Computed values

PBEsol ΔSCF on r2SCAN+rVV10 geometries predicts that a C atom (in a molecule with no bond to the surface; bonded to 2 H and 2 C; C-C 1.52 Å) of intact adsorbed butanal on a-SiO2 with OH coverage of 4.1 nm⁻² (coverage 0.69 × 10¹⁴ cm⁻²) (remark: its lab check passed, but had no case like this; one small patch, and a learned potential made the glass; the surface is metastable, as it has a lower form; at best metastable, as a reacted form is lower) has a binding energy Eb of the carbon 1s level with respect to the vacuum level of the surface without adsorbates (calibrated to one measured line) of 290.45 eV.

r2SCAN+rVV10 gives zinc- and molybdenum-codoped wurtzite GaN, with 12.5% and 4.17% of cation sites occupied, respectively (zero stress, single Ga40Zn6Mo2N48 SQS, homogeneous polarization switching via the nonpolar h-BN-like phase) a mean anion–cation relative displacement of 1.269 Å and a path-averaged dynamical charge of the anion of -2.99 e.

r2SCAN+rVV10//rev-vdW-DF2 predicts that dissociation of H from adsorbed AlH2(N(CH3)2), leaving AlH(N(CH3)2)* with H* also adsorbed, on the Al/Ir-terminated (110) facet of IrAl (remark: the same calculation in rev-vdW-DF2 missed its lab check; a bond is so stretched that an adsorbate may be little more than its pieces) has a forward activation barrier from the adsorbed reactant of 0.15 eV.

DFT (PBEsol) gives SrIrGe3 [I4mm] (r2SCAN-relaxed structure) a ballistic-limit conductance per cross-sectional area, current crossing the (001) plane of 0.441 ×10¹⁵ S/m², a ballistic-limit conductance per cross-sectional area, current crossing the (100) plane of 0.327 ×10¹⁵ S/m², a ballistic-limit conductance per cross-sectional area, current crossing the (110) plane of 0.322 ×10¹⁵ S/m², a ballistic-limit conductance per cross-sectional area, current crossing the (101) plane of 0.365 ×10¹⁵ S/m² and a ballistic-limit conductance per cross-sectional area, current crossing the (111) plane of 0.341 ×10¹⁵ S/m².